First-principles data

Zr4Nb2C3Sb3 [C2/c]; r²SCAN; density of states at the Fermi energy: 0.48 per eV per atom